Calculated properties

Q: What does ωB97M-V/SMD//B3LYP-D4 give for the first transition state in the aqueous cleavage of the Ge-O bond of GeH2(GeH3)-OH (a cluster model of germanium) by HF (3 further explicit waters, etchant at 1 mol/L, associative path; at this point: Ge-F forms and 4 H transfers)?
A: The Wiberg bond order between the central Ge and the leaving O is 0.51, the intrinsic atomic orbital (IAO) charge on the Ge center is 0.70 e, the leaving-oxygen IAO charge is -0.88 e and the Wiberg bond order of the Ge–F bond being formed is 0.26.

Q: What does ωB97M-V//r2SCAN+rVV10 give for Hf(NEt2)4 adsorbed on hydroxylated monoclinic ZrO2(-111), with 4.5 bridging OH per nm² (molecular adsorption, coverage 0.56 nm⁻²) (remark: not checked against measurements; at best metastable, as a reacted form is lower in r2SCAN+rVV10)?
A: The E$_{ads}$ (negative for stable adsorption) is -2.04 eV.

Task: estimate the ωB97M-V//PBE0-D3(BJ) result for the gas-phase reaction Al(CH2CHCH2)(N(CH3)2)2 → Al(CH2CHCH2)(N(CH3)2) + N(CH3)2 (remark: not checked against measurements).
Answer: enthalpy of reaction at 298 K 390.3 kJ mol⁻¹

Q: What does PBEsol give for the band of the symmetric stretch of H bonded to two Ga (mixed with the antisymmetric stretch of H bonded to two Ga; one mode per cell) at the reacting site after the step H2O(g) → OH* + H* (at an adatom and the nearest rest atom (bare Ga and bare Ga)) on clean GaN(0001)-2×2 with Ga adatoms (1.0 nm² per periodic cell) (remark: not checked against measurements; the product may have lower forms)?
A: The infrared intensity I$_⊥$ (per cell, field perpendicular to the surface plane) is 1.0 km/mol.

Task: estimate the PBE0-D3(BJ)//ωB97X-D3(BJ) result for the Cl⁻ + ZnCl(C$_2$H$_4$)⁺ ion-pair channel of gas-phase ZnCl$_2$(C$_2$H$_4$) under electron impact (remark: not checked against measurements).
Answer: thermodynamic threshold (T = 0 K) 7.48 eV

Q: What does r2SCAN+rVV10 give for the reaction O-Zr(NMe2)3* + H → O-Zr(NMe2)2(NMeCH2)* + H2 (hydrogen abstraction by a radical; following O-H* + Zr(NMe2)4 → O-Zr(NMe2)3* + HNMe2; the grafted Zr is bonded to one O and one OH of the surface) on α-cristobalite SiO2(101) with 4.9 single silanols per nm² (1.63 nm² cell) (remark: not checked against measurements; no saddle was found)?
A: The activation barrier from the start of the path is 0.00 eV and the effective energy barrier including the desorption step (largest climb from any state to any later state) is 0.10 eV.

Q: What does PBEsol (partly with r2SCAN force constants) + T-matrix give for the point defect Ca$_{\mathrm{Al}}$ in wurtzite aluminum nitride (P6$_3$mc) (charge state -1) (remark: not checked against measurements; the defect's scattering is probably a little low; a weak resonance can come from the cell's size)?
A: The frequency of resonant phonon scattering is 4.4 THz.

Task: estimate the PBEsol on HSE06 geometries result for the point defect Si$_{\mathrm{i}}$ in diamond cubic silicon (charge +1, spin 1/2, about C3v symmetry, nucleus: Si with 6 Si at 2.41 to 2.53 Å, part of the defect and with the most spin) (remark: this charge is never the stable one).
Answer: Voronoi atomic spin population ρ 0.172 electrons

Task: estimate the r2SCAN+rVV10 on rev-vdW-DF2 geometries result for an ordered monolayer of the thiol C2H6S (R-SH → RS* + ½ H2, R = ethyl) on Co(0001) (clean surface) (3.81 molecules/nm², 1 per cell) (remark: not checked against measurements; uncertain by about 0.2 μB).
Answer: m$_{spin}$(coated FM slab) − m$_{spin}$(uncoated FM slab) 0.1 μB per molecule

Task: estimate the r2SCAN result for heavily doped InAs (F-43m) with 3.7% substitution of In by Cd ([Cd] = 6.6×10²⁰ cm⁻³) (periodic dopant array, charge state q = 0, cell fixed to the undoped r2SCAN+rVV10 lattice, no SOC) (remark: not checked against measurements).
Answer: ratio of free-hole concentration to dopant concentration 1

Q: What does HSE06 ΔSCF on r2SCAN geometries give for Zn on Al's site next to interstitial H in alpha-Al2O3 (R-3c) (charge 0, atom: Zn with 6 O at 1.85 to 2.40 Å, part of the defect) (remark: such values missed their lab check, which had only other elements)?
A: The ΔE$_B$(Zn 2p) relative to Zn_Al (q = -1) is 0.89 eV.

Q: What does optB88-vdW//r2SCAN+rVV10 give for the reaction WF6 → WF5* + F* (with one of the surface's OH pulled off it and onto the W in the product's settled form, so that the unit has no bond to the surface) on Cu native-oxide surrogate, Cu$_2$O(100) with 5.6 bridging OH per square nanometer (in-plane cell area 1.43 nm²) (remark: r2SCAN+rVV10 missed its lab check on barriers; a lower path may exist)?
A: The energy barrier with respect to the adsorbed state is 0.75 eV and the transition-state energy relative to the separated reactants is 0.12 eV.

Task: estimate the ωB97M-V/SMD//B3LYP-D4 result for the second transition state in the aqueous cleavage of the Si-O bond of Si(CH3)2(OH)-OSiH3 (a cluster model of a low-k organosilicate) by F⁻ (3 further explicit waters, etchant at 1 mol/L, associative path; at this point: Si-O breaks).
Answer: Wiberg bond order between the central Si and the leaving O 0.22, intrinsic atomic orbital (IAO) charge on the Si center 1.72 e and leaving-oxygen IAO charge -1.02 e

Task: estimate the HSE06 result for the point defect Cr$_{\mathrm{Ge}}$ in α-quartz germanium dioxide (P3$_1$21) (each chemical potential set to the energy per atom of the pure element) (remark: a hybrid suits this metal reservoir poorly; not checked against measurements).
Answer: defect formation enthalpy with the Fermi energy at midgap 0.00 eV, equilibrium charge state for a mid-gap Fermi level 0.00 e, formation energy at the VBM for charge state +2 -3.04 eV, formation energy at the VBM for charge state +1 -2.12 eV, formation energy at the VBM for charge state 0 0.00 eV and formation energy at the VBM for charge state -1 4.72 eV

Task: estimate the RPBE result for LiPdIn2 (Fm-3m) (remark: not checked against measurements).
Answer: total Fermi surface area, summed over both spins 26.1 Å⁻², average carrier speed at the Fermi level 11.2 ×10⁵ m/s and g(E$_F$), electronic density of states per atom at the Fermi level 0.289 states/(eV atom)

Q: What does r2SCAN + T-matrix and Boltzmann transport give for V on C's site in 4H-SiC (P63mc) (4H polytype, quasi-cubic (k) C site, charge +3, V relaxed off the site, like an interstitial beside a vacancy, no free-carrier scattering, averaged over directions) (remark: this method missed its lab check on dopants that give free carriers; the defect's scattering is probably a little low; rough, as it's largely extrapolated to long waves)?
A: The κ$_L$ at 300 K with 1 × 10²¹ defects/cm³ is 59.0 W/m-K.

Q: What does transition-state theory on r2SCAN+rVV10 give for one HCl molecule in SiO$_2$ (amorphous, Si:OH = 6:1, model formula Si$_{36}$O$_{75}$H$_6$) (single-cell bottleneck, center-to-nearest-atom distance 0.51 Å in the pristine glass, closest approach 1.60 Å between H and O) (remark: not checked against measurements; the glass is a bond-switching model; may hold only below about 10^5 Pa; the top is approximate, as no saddle converged; uncertain by an order of magnitude or more; a real film may be far more permeable)?
A: The log10 of that cell's dilute-gas permeability in mol/(m s Pa) at 25 °C is -27.9.

Q: What does LAK on r2SCAN geometries give for a Ga atom (bonded to 4 O at 1.83 to 1.93 Å) in non-crystalline In–Ga–Zn oxide with [In]:[Ga]:[Zn] = 2:3:1 (pristine structure from quench run 1) (remark: such values missed their lab check; a learned potential made the glass)?
A: The NQCC C_Q for Ga-71 is 19.3 MHz.

Task: estimate the LAK on r2SCAN geometries result for an O atom (bonded to 1 In, 2 Ga and 1 Zn at 1.91 to 2.13 Å) in amorphous InGaZnO4 (cooled at 3 K/ps) (defect-free, quenched sample 1) (remark: such values missed their lab check; a learned potential made the glass; the sign means little, as η is near 1).
Answer: ¹⁷O NMR quadrupolar coupling parameter C_Q 2.99 MHz

Q: What does r2SCAN give for an In atom (bonded to 6 O; 2.99 Å from the defect) at interstitial H (charge -1; as a hydroxyl; nearest metals Ga at 2.3 Å, In at 2.6 Å, Ga at 2.7 Å, In at 3.0 Å and Ga at 3.5 Å) in a-In-Ga-O (cation ratio In:Ga = 2:1) (remark: not checked against measurements; a learned potential made the glass; it may ionize in a larger cell; metals trap two of the electrons, and in HSE06 such forms are almost never as stable as charge +1; includes a lasting rearrangement of the glass; without the cell's charged background, about 0.2 eV higher per unit of positive charge; with the core hole its sign may differ)?
A: The ΔE$_B$(In 1s, initial state) with respect to the pristine-film In average is 0.62 eV and the ΔE$_B$(In 1s, initial state) with respect to the same site in the defect-free cell is 0.06 eV.

Q: What does r2SCAN on r2SCAN+rVV10 geometries give for one H2O molecule in porous organosilicate glass (SiCOH) with a CH3:Si ratio of 2:3 (Si$_{27}$C$_{18}$O$_{45}$H$_{54}$ model) (closest guest–host pair H···H at 2.50 Å, in one cell's bottleneck centred 2.62 Å from the nearest atom of the glass without the guest) (remark: the same calculation in r2SCAN+rVV10 missed its lab check on average over such films; the glass is a bond-switching model; one of the path's saddles is unconfirmed, so the barrier may be too low)?
A: The permeation activation energy E$_P$ (maximum along the most favorable pathway through the glass, measured from the free gas) is -0.15 eV and the bottleneck energy of the easiest diffusion path through the glass, relative to the most stable site is 0.24 eV.

Q: What does r2SCAN give for a Zn atom (bonded to 4 O; 2.47 Å from the defect) at an O vacancy (charge 0; the missing O was bonded to 1 In and 3 Zn; nearest metals Zn at 1.5 Å, Zn at 1.7 Å, In at 1.9 Å, Zn at 2.5 Å and Zn at 3.6 Å) in non-crystalline In–Ga–Zn oxide with [In]:[Ga]:[Zn] = 1:1:4 (remark: not checked against measurements; a learned potential made the glass; with the core hole its sign may differ)?
A: The ΔE$_B$(Zn 1s, initial state) with respect to the pristine-film Zn average is 0.16 eV and the ΔE$_B$(Zn 1s, initial state) with respect to the same site in the defect-free cell is 0.37 eV.

Q: What does HSE06 give for Re_Hf in free-standing monolayer 1T-HfS$_2$ (remark: such sites, shapes and spins missed their lab check)?
A: The total spin moment, charge state +2 is 1 μB, the d$_{min}$(Re–S) in charge state +2 is 2.16 Å, the net atomic charge of Re from Bader analysis, charge state +2 is 1.52 e, the total spin moment, charge state +1 is 2 μB, the total spin moment, charge state 0 is 3 μB and the d$_{min}$(Re–S) in charge state 0 is 2.45 Å.

Q: What does r2SCAN give for an extra La atom in fluorosilicate glass (SiOF) with 7% F (mean over cells' lowest sites) (remark: not checked against measurements; the glass is a bond-switching model)?
A: The trap level E$_t$ − E$_v$ (1+/3+) is 2.36 eV and the trap level E$_t$ − E$_v$ (0/1+) is 5.14 eV.

Q: What does r2SCAN give for Ta substituted for Ti at the (011) twin boundary in TiSi$_2$ (C54 structure) (0.88 nm⁻² solute, setting a < b < c) (remark: the solute's site lies off the boundary plane)?
A: The closest Ta-Si approach is 2.52 Å, the closest Ta-Ti approach is 3.18 Å, the net Bader charge of the Ta solute atom is 0.87 e and the expansion normal to the boundary relative to the clean boundary is 0.01 Å.

Task: estimate the rev-vdW-DF2 result for Sc-for-Mo substitution in a freestanding 2H-phase MoS$_2$ monolayer (remark: a lower bound, as the guest's own compounds aren't counted; not checked against measurements).
Answer: Mo-rich formation energy for charge state q = 0, with scandium supplied from its hcp metal 0.53 eV and S-rich formation energy for charge state q = 0, with scandium supplied from its hcp metal -2.15 eV

Q: What does HSE06-D3(BJ)//r2SCAN+rVV10 give for the etch step (*N)3Si(NH2) + H2O(g) → (*N)2Si(NH2)(OH) + *NH (H2O breaking the Si-N back bond) on a-Si$_3$N$_4$ with 4.3 NH$_2$/nm² and 4.3 NH/nm² (Si site with initial Si-N bond lengths of 1.72, 1.75, 1.77 and 1.77 Å, cleavage of the 1.77 Å bond, 1.16 nm² surface cell) (remark: not checked against measurements; one patch of a glass that a learned potential made; one site of one small amorphous model; the surface is metastable, as it has a lower form)?
A: The E$_{ads}$ = E(surface + reactant) − E(surface) − E(reactant) is -0.68 eV and the reaction energy E$_{rxn}$ of product formation at the best site located, referenced to infinitely separated reactants is -0.65 eV.

Q: What does harmonic transition-state theory on RPBE//rev-vdW-DF2 give for the elementary step WOF$_4$* + Al* → WOF$_3$* + AlF* on W(110) (remark: the path may rise further; only an estimate, as no saddle converged)?
A: The log10 of the forward rate coefficient in s⁻¹ per surface site at 200 °C, for unit coverages of the reactants is 10.5, the log10 of the forward rate coefficient in s⁻¹ per surface site at 300 °C, for unit coverages of the reactants is 10.9, the log10 of the forward rate coefficient in s⁻¹ per surface site at 400 °C, for unit coverages of the reactants is 11.2 and the lg(k$_{rev}$/s⁻¹) at 300 °C, site-normalised, unit coverages is -6.0.

Task: estimate the RPBE//rev-vdW-DF2 result for the F-transfer step from adsorbed MoO$_2$F$_2$ to the Mo(321) surface, MoO$_2$F$_2$* → MoO$_2$F* + F* (remark: this method puts whole depositions too far uphill).
Answer: reaction energy for separately adsorbed reactants and products -0.91 eV

Q: What does rev-vdW-DF2 give for subsurface interstitial H under the Cu(100) surface (1.7 H atoms/nm², most stable site 2.15 to 4.3 Å deep)?
A: The Δr$_{max}$ (host atoms) is 0.08 Å and the host deformation energy is 0.07 eV.

Task: estimate the ωB97X-D3(BJ) result for the transition state of the gas-phase silylation Cu(acac)2 + SiH4 → Cu(SiH3)(acac) + Hacac (doublet path; Hacac: acetylacetone (enol), acac: acetylacetonate).
Answer: breaking copper–oxygen bond distance 1.94 Å, Cu-O Mayer bond order (breaking bond) 0.58, breaking hydrogen–silicon bond distance 1.81 Å, H-Si Mayer bond order (breaking bond) 0.37, forming Cu–Si bond length 2.47 Å and MBO(Cu···Si) for the bond being formed 0.59

Task: estimate the HSE06 on r2SCAN geometries result for a Ga atom (bonded to 4 O at 1.82 to 1.90 Å) in non-crystalline In–Ga–Zn oxide with [In]:[Ga]:[Zn] = 3:1:2 (pristine structure from quench run 2) (remark: such values missed their lab check; a learned potential made the glass).
Answer: NQCC C_Q for Ga-71 10.5 MHz